Simulation summary

At the DFT-r2SCAN level, GdAg₂Zn₃ (P6/mmm) shows a resistivity × MFP, worst axis of 16.7 ×10⁻¹⁶ Ω m².
At the DFT-r2SCAN level, VCo4Pt (P6/mmm) shows a resistivity × MFP, worst axis of 11.7 ×10⁻¹⁶ Ω m² and a spin polarization of the current of 39 %.
According to r2SCAN+rVV10, Sr₂GaSbP (P2₁/m) has a resistivity × MFP, worst axis of 355 ×10⁻¹⁶ Ω m².
According to DFT-r2SCAN, LaY₃B₂₄ (Cmmm) has a resistivity × MFP, worst axis of 21.6 ×10⁻¹⁶ Ω m².
At the r2SCAN+rVV10 level, Na₃PaPu₂Te₆ (C2/m) shows a resistivity × MFP, worst axis of 903 ×10⁻¹⁶ Ω m² and a spin polarization of the current of 100 %.
According to DFT-r2SCAN, TiCrAl (Amm2) has a resistivity × MFP, worst axis of 52.7 ×10⁻¹⁶ Ω m².
According to DFT-r2SCAN, La₈MgCo₂ (C2/m) has a resistivity × MFP, worst axis of 36.6 ×10⁻¹⁶ Ω m² and a spin polarization of the current of 3 %.
According to DFT-r2SCAN, IrPt₅Zn₆ (P2/m) has a resistivity × MFP, worst axis of 13.9 ×10⁻¹⁶ Ω m².
According to DFT-r2SCAN, Y₄RuPd₂ (R3̄m) has a resistivity × MFP, worst axis of 18.3 ×10⁻¹⁶ Ω m².
According to DFT-r2SCAN, Y₂MgIr₃Si₄ (P4̄m2) has a resistivity × MFP, worst axis of 35.0 ×10⁻¹⁶ Ω m².
At the DFT-r2SCAN level, Mg2Ir3Sn (R-3m) shows a resistivity × MFP, worst axis of 22.0 ×10⁻¹⁶ Ω m² and a spin polarization of the current of 19 %.
According to DFT-r2SCAN, NaEuS₂ (R3̄m) has a resistivity × MFP, worst axis of 93.4 ×10⁻¹⁶ Ω m² and a spin polarization of the current of 100 %.
According to DFT-r2SCAN, Ta₂V₃Pt (P6₃/mmc) has a resistivity × MFP, worst axis of 17.6 ×10⁻¹⁶ Ω m².
According to DFT-r2SCAN, Sr₂Cu₄Ge₃Sb (P4̄m2) has a resistivity × MFP, worst axis of 22.9 ×10⁻¹⁶ Ω m².
At the DFT-r2SCAN level, TaMn₂B₄ (Immm) shows a resistivity × MFP, worst axis of 17.9 ×10⁻¹⁶ Ω m² and a spin polarization of the current of -13 %.
According to DFT-r2SCAN, ScPt₂Au (I4̄m2) has a resistivity × MFP, worst axis of 29.8 ×10⁻¹⁶ Ω m².
According to DFT-r2SCAN, La₃Ga₄Si₆ (P3̄m1) has a resistivity × MFP, worst axis of 80.7 ×10⁻¹⁶ Ω m².
At the DFT-r2SCAN level, NbFeP₂ (Pnma) shows a resistivity × MFP, worst axis of 33.4 ×10⁻¹⁶ Ω m² and a spin polarization of the current of 10 %.
According to DFT-r2SCAN, SrCo2Al9 (P6/mmm) has a resistivity × MFP, worst axis of 43.1 ×10⁻¹⁶ Ω m².
At the DFT-r2SCAN level, Fe3Rh3Si2 (R3m) shows a resistivity × MFP, worst axis of 20.3 ×10⁻¹⁶ Ω m² and a spin polarization of the current of 95 %.
According to DFT-r2SCAN, Mg₃Ag₃In₂ (Pmmn) has a resistivity × MFP, worst axis of 21.3 ×10⁻¹⁶ Ω m².
At the DFT-r2SCAN level, AgAu₄Zn (C2/m) shows a resistivity × MFP, worst axis of 10.1 ×10⁻¹⁶ Ω m².
According to DFT-r2SCAN, YIrGa₅ (P4/mmm) has a resistivity × MFP, worst axis of 22.7 ×10⁻¹⁶ Ω m².
At the DFT-r2SCAN level, Zr3TaC2N2 (R-3m) shows a resistivity × MFP, worst axis of 10.4 ×10⁻¹⁶ Ω m².
According to DFT-r2SCAN, Hf2Pt3Ag (P4mm) has a resistivity × MFP, worst axis of 24.6 ×10⁻¹⁶ Ω m².
At the DFT-r2SCAN level, Sc₂Pd₃Si (P6₃/mmc) shows a resistivity × MFP, worst axis of 27.0 ×10⁻¹⁶ Ω m².
At the DFT-r2SCAN level, La₂Pt₄Ga₃Sn (P4̄m2) shows a resistivity × MFP, worst axis of 37.0 ×10⁻¹⁶ Ω m².
According to DFT-r2SCAN, Ir₆InB₅ (C2/m) has a resistivity × MFP, worst axis of 21.5 ×10⁻¹⁶ Ω m².
At the DFT-r2SCAN level, Ti₂CrNiIr₂Al₂ (P4̄m2) shows a resistivity × MFP, worst axis of 21.5 ×10⁻¹⁶ Ω m² and a spin polarization of the current of 8 %.
According to DFT-r2SCAN, SrPdBN (P4/nmm) has a resistivity × MFP, worst axis of 345 ×10⁻¹⁶ Ω m².
According to DFT-r2SCAN, Cu₃Ni₃Se₈ (R3̄m) has a resistivity × MFP, worst axis of 21.0 ×10⁻¹⁶ Ω m² and a spin polarization of the current of 42 %.
According to DFT-r2SCAN, LaZn₄ (Cmcm) has a resistivity × MFP, worst axis of 19.8 ×10⁻¹⁶ Ω m².